Simulation summary

Al$_{2}$La (Fd$\bar{3}$m, no. 227), point defect La$_\text{i}$ | r²SCAN (remark: not checked against measurements; its lowest form is La on Al's site plus Al interstitial; a lower path may exist) | migration volume -9.4 Å³ | Vineyard attempt frequency 180 THz | magnitude of the saddle's imaginary frequency 1.2 THz